First-principles data

We ran DFT-r2SCAN on tetragonal Cu2AgAu3 (P4/mmm) (remark: metallic, and in good metals electrons carry most of the heat) and found that its electronic thermal conductivity from the Wiedemann–Franz law at room temperature is 240 W m⁻¹ K⁻¹, its B/G ratio is 5.15, its longitudinal sound velocity vL is 3.52 km/s, its S-wave velocity VS is 1.38 km/s, its mean acoustic wave velocity is 1.57 km/s, its Debye temperature (ΘD) is 187 K and its amorphous limit of the lattice thermal conductivity is 0.56 W m⁻¹ K⁻¹.
When tetragonal Mn2FePt9 (P4/mmm) is calculated with DFT-r2SCAN, the absolute local spin moment on Mn including SOC is 4.06 μ_B, the absolute local spin moment on Fe including SOC is 3.56 μ_B, the absolute local spin moment on Pt including SOC is 0.27 μ_B and the total ms (with SOC) is 13.85 μB per formula unit.
When cubic IrPdCuGa (F-43m) is calculated with DFT-r2SCAN, the bulk elastic modulus is 215 GPa.
We ran DFT-r2SCAN on orthorhombic VCo2Pt2 (Cmcm) and found that its average partial charge on vanadium by Bader partitioning is 1.29 e, its average partial charge on cobalt by Bader partitioning is 0.22 e and its average partial charge on platinum by Bader partitioning is -0.86 e.